DFT results

crystal & symmetry & case & method & electron affinity (EA) [eV] \\
\hline
RbGeCl3 & P21/m & (100) surface, 16.4 Å film & SCAN & 2.0 \\
tetragonal NaMgAs(001) surface & P4/nmm, #129 & 7.2 Å thick layer & PBE & 2.0 \\
YInScAlN4 & Cm & (010) surface, 3.5 Å film & PBE & 2.5 \\
Ga4AlP5 & R3m & (11-20) surface, 7.7 Å film & r2SCAN & 4.2 \\